Computed values

compound  system  method  remark  result
gaseous TiF2Cl  name: chlorodifluorotitanium  ωB97M-V//ωB97X-D3(BJ)  not checked against measurements; a ground state's spin is unsure  adiabatic electron affinity Eea 1.45 eV; anion VDE 1.91 eV
gaseous CH3CH2P(O)OH  -  ωB97M-V//ωB97X-D3(BJ)  not checked against measurements  adiabatic electron affinity Eea 1.88 eV
gaseous SbFCl  name: chlorofluoroantimony  B2GP-PLYP-D3(BJ)//ωB97X-D3(BJ)  not checked against measurements; a ground state's spin is unsure  adiabatic electron affinity Eea 1.59 eV; anion VDE 1.69 eV
gaseous InH(NMe3)  name: hydrido(trimethylamine)indium  B2GP-PLYP-D3(BJ)//ωB97X-D3(BJ)  not checked against measurements; the ion is at best metastable; a dipole-bound anion wouldn't show in this basis  electron affinity (adiabatic, anion in loosely held pieces) -0.21 eV
gaseous SnMe(NH2)3  name: triamido(methyl)tin  CCSD(T)//ωB97X-D3(BJ)  not checked against measurements; the ion is at best metastable  adiabatic electron affinity Eea -0.16 eV; anion VDE 1.01 eV
gaseous SiMeF3  name: trifluoro(methyl)silane  CCSD(T)//ωB97X-D3(BJ)  the ion is at best metastable  adiabatic electron affinity Eea -1.05 eV
gaseous TiH2  name: titanium dihydride  r2SCAN-D4//ωB97X-D3(BJ)  not checked against measurements; a ground state's spin is unsure  adiabatic electron affinity Eea 0.68 eV
gaseous Si(CH2Ph)(OMe)2  name: (benzyl)dimethoxosilicon  ωB97M-V//ωB97X-D3(BJ)  not checked against measurements  adiabatic electron affinity Eea 1.53 eV
gaseous NHtBu  name: tert-butylaminyl radical  B2GP-PLYP-D3(BJ)//ωB97X-D3(BJ)  -  adiabatic electron affinity Eea 0.73 eV
gaseous Re(OH)4  name: tetrahydroxorhenium  r2SCAN-D4//ωB97X-D3(BJ)  not checked against measurements; a ground state's spin is unsure  adiabatic electron affinity Eea 1.44 eV; anion VDE 1.85 eV
gaseous Si2Cl6  name: hexachlorodisilane (HCDS)  r2SCAN-D4//ωB97X-D3(BJ)  not checked against measurements  adiabatic electron affinity Eea 1.38 eV; anion VDE 2.78 eV
gaseous Si(allyl)F3  name: (allyl)trifluorosilane  PBE0-D3(BJ)//ωB97X-D3(BJ)  not checked against measurements; the ion is at best metastable  adiabatic electron affinity Eea -0.58 eV; anion VDE 2.56 eV
gaseous Ta(NEt)F2  name: (ethylimido)difluorotantalum  ωB97M-V//ωB97X-D3(BJ)  not checked against measurements  adiabatic electron affinity Eea 1.40 eV
gaseous BCl2(OMe)  name: dichloro(methoxy)borane  B2GP-PLYP-D3(BJ)//ωB97X-D3(BJ)  not checked against measurements; the ion is at best metastable  adiabatic electron affinity Eea -0.35 eV; anion VDE 1.55 eV
gaseous C2H  name: ethynyl radical  PBE0-D3(BJ)//ωB97X-D3(BJ)  this method's mean absolute error is over its lab check's limit  adiabatic electron affinity Eea 2.93 eV
gaseous hfac  name: the neutral radical of the hexafluoroacetylacetonato ligand  r2SCAN-D4//ωB97X-D3(BJ)  this method's mean absolute error is over its lab check's limit  adiabatic electron affinity Eea 4.02 eV
gaseous Si(nPr)Cl  name: chloro(propyl)silicon  PBE0-D3(BJ)//ωB97X-D3(BJ)  this method's mean absolute error is over its lab check's limit  adiabatic electron affinity Eea 1.03 eV
gaseous CF3OCHF  -  ωB97M-V//ωB97X-D3(BJ)  not checked against measurements  adiabatic electron affinity (anion optimises to a rearranged structure) 3.30 eV
gaseous ZrH3  name: zirconium trihydride  ωB97M-V//ωB97X-D3(BJ)  not checked against measurements; a ground state's spin is unsure  adiabatic electron affinity Eea 0.72 eV; anion VDE 0.83 eV
gaseous Si(NHtBu)  name: (tert-butylamido)silicon  B2GP-PLYP-D3(BJ)//ωB97X-D3(BJ)  not checked against measurements; a ground state's spin is unsure; the ion is at best metastable  adiabatic electron affinity Eea 0.00 eV; anion VDE 0.23 eV
gaseous CF3CH=CF2  name: 1,1,3,3,3-pentafluoropropene  PBE0-D3(BJ)//ωB97X-D3(BJ)  this method's mean absolute error is over its lab check's limit  adiabatic electron affinity Eea 0.08 eV
gaseous MoMe3  name: trimethylmolybdenum  r2SCAN-D4//ωB97X-D3(BJ)  not checked against measurements; a ground state's spin is unsure  adiabatic electron affinity Eea 0.15 eV; anion VDE 1.10 eV
gaseous Co(NO)(OH2)  name: aqua(nitrosyl)cobalt  ωB97M-V//ωB97X-D3(BJ)  not checked against measurements; spin-contaminated  electron affinity (adiabatic, anion in loosely held pieces) 0.59 eV
gaseous Si(nBu)Cl2  name: butyldichlorosilicon  CCSD(T)//ωB97X-D3(BJ)  -  adiabatic electron affinity Eea 2.27 eV